When a neutral H interstitial in BaPtAl6 (P4/mmm) (32-atom cell, from the pure elements) is calculated with r2SCAN, the defect formation energy is 0.07 eV.

We ran LDA on Ga substituting for Hg (site 2 of 2) in CdHg2Se3 (Cc) (1 in 12) and found that its calculated energy gap between occupied and unoccupied states is 0.000 eV.

We ran r2SCAN on Al₃NiCo₂ (Cmmm, orthorhombic) and found that its cell volume per atom is 11.6 Å³/atom.

We ran r2SCAN on S substituting for O (next to 4 La) in La2SnO5 (Pbam) (1 in 20) and found that its unit-cell parameter a is 6.701 Å, its unit cell dimension b is 9.802 Å, its lattice parameter c is 3.441 Å, its average nearest-neighbor distance at the 4-coordinate dopant site is 2.603 Å and its relative variation of the volume per atom is 3.748 %.

We ran r2SCAN on the (001) VNbB surface (I4/mmm, tetragonal) (6.5 Å thick film) and found that its average DOS within approximately ±0.2 eV of the Fermi level is 0.662 states/eV per atom.

When the (11-20) surface of Ag3Cu4 (R-3m) (6.8 Å film) is calculated with r2SCAN (remark: doubtful: the k-mesh, or the interpolation on it, may be too coarse), the work function is 4.24 eV.

When a film with its surfaces parallel to the (112̄0) planes of AuAgCa₂As₂ (about 9 Å thick, with mercury in place of the outermost silver) is calculated with PBEsol, the work function is 4.31 eV.

We ran HSE06 on the (111) Sc₆Mg₂N surface (Fm3̄m, cubic) (5.2 Å thick film) (remark: doubtful: it includes the strain energy of another functional's geometry) and found that its surface energy per unit area is 1.25 J m⁻².

When Sr2FeRuO6 (Fm-3m) is calculated with r2SCAN-L, the net magnetic moment μ is 0.73 μB/atom.

When GaLa₃O (C2/m, monoclinic) is calculated with r2SCAN, the minimum interatomic distance is 2.354 Å.

When N substituting for C in Ti3AuC (Cmcm) (1 in 6) is calculated with HSE06, the energy of substitution is -1.82 eV.

We ran r2SCAN on Ag incorporated on the Zn sublattice (Ag_{Zn}) in Zn₂HgCdS₄ (P4̄2m, tetragonal) (1 of 8 replaced) and found that its unit-cell parameter a is 5.639 Å, its lattice parameter c is 5.704 Å, its average nearest-neighbor distance at the 4-coordinate dopant site is 2.504 Å and its relative variation of the volume per atom is 0.976 %.

When Si substituting for Al in MgAu8Al2 (P-1) (1 in 6) is calculated with r2SCAN (remark: doubtful), the energy of substitution is 1.38 eV.

When the (112̄0) Sc₂AsS surface (R3̄m, rhombohedral) (9.3 Å thick film) is calculated with r2SCAN+D3(BJ)-ATM, the work function is 3.35 eV.

We ran r2SCAN on the (112̄0) SrBaSeTe surface (R3m, rhombohedral) (9.3 Å thick film) and found that its surface energy per unit area is 0.62 J m⁻².

When the (001) ZnCu₄Ni₄ surface (I4/mmm, tetragonal) (3.6 Å thick film) is calculated with r2SCAN, the work function is 4.92 eV.

When the (100) surface of ScRhCuSi2 (I-4m2) (7.7 Å film) is calculated with SOGGA (remark: doubtful: it includes the strain energy of another functional's geometry), the surface energy per unit area is 2.01 J m⁻².

We ran PBEsol on Mg incorporated on the Pb sublattice (Mg_{Pb}) in beta-PbO₂ (P4₂/mnm, tetragonal) (25% Mg substitution) and found that its net spin magnetisation per cell is 2 μB and its maximum spin magnetic moment on a single atom is 0.320 μB.

When the (110) PdKCsH₂ surface (I4mm, tetragonal) (6.0 Å thick film) is calculated with HSEsol, the calculated VBM–CBM gap is 2.01 eV.

When neutral Cd on the Cl site (Cd_{Cl}) in CrCdTlCl₆ (P312, trigonal) (simulation box of 27 atoms) is calculated with r2SCAN+rVV10, the calculated largest eigenvalue gap in the neighborhood of the Fermi level is 0.708 eV and the calculated energy gap between occupied and unoccupied states is 0.708 eV.

We ran BEEF-vdW on Ti5Si2N3 (Immm) and found that its cell volume per atom is 12.3 Å³/atom.

We ran HSE06 on Mg2GaPN4 (Pmn21) and found that its calculated largest eigenvalue gap in the neighborhood of the Fermi level is 4.050 eV and its calculated energy gap between occupied and unoccupied states is 4.050 eV.

We ran GAM on RhIr₃La₂Ge₄ (P4̄m2, tetragonal) and found that its average DOS within approximately ±0.4 eV of the Fermi level is 0.622 states/eV per atom.

We ran PBEsol+DMFT on the (110) Rh₂CrTe₄ surface (C2/m, monoclinic) (7.5 Å thick film) and found that its highest long-lived on-site d-electron moment in the paramagnetic (PM) phase is 3.625 μB and its maximum instantaneous local moment of a d shell is 3.824 μB.

When I incorporated on the S sublattice (I_{S}) (site 2 of 3) in Pb₈S₇Se (Cmmm, orthorhombic) (1 of 14 replaced) is calculated with optB88-vdW (remark: doubtful: it includes the strain energy of another functional's geometry), the energy of substitution is 0.73 eV.

We ran r2SCAN on Cl incorporated on the S sublattice (Cl_{S}) (site 3 of 6) in Zn₃Cd₂MgS₆ (P3m1, trigonal) (1 of 24 replaced) and found that its unit-cell parameter a is 3.938 Å, its lattice parameter c is 19.76 Å, its average nearest-neighbor distance at the 4-coordinate dopant site is 2.643 Å and its relative variation of the volume per atom is 0.808 %.

When Pd8InSn2 (Immm) is calculated with r2SCAN, the E_f is -0.50 eV atom⁻¹.

We ran HSE12s on the (11-20) surface of Nb2CSb (R-3m) (8.2 Å film) (remark: doubtful: it includes the strain energy of another functional's geometry) and found that its surface energy per unit area is 2.09 J m⁻².

We ran HSEsol on Ga₂AlZn₃Hf (C2/m, monoclinic) and found that its cell volume per atom is 17.6 Å³/atom.

We ran TASK on the (100) surface of FrGaS2 (C2/c) (10.3 Å film) and found that its calculated VBM–CBM gap is 4.11 eV.

When neutral Ti on the Nb site (Ti_{Nb}) (4-fold site) in Nb₂TiZnO₈ (P2, monoclinic) (24-atom supercell, referenced to the pure elements) is calculated with r2SCAN+D3(BJ)-ATM (remark: doubtful: the cell's symmetry or starting geometry may have kept it from a lower structure), the defect formation energy is 1.52 eV.

When AlNi₂P (P2₁/c, monoclinic) is calculated with r2SCAN, the unit-cell parameter a is 6.935 Å, the unit cell dimension b is 5.432 Å, the lattice parameter c is 5.181 Å, the crystal density is 5.968 g/cc, the average nearest-neighbour interatomic distance is 2.259 Å and the angle between the a and c axes of the conventional cell is 90.89 deg.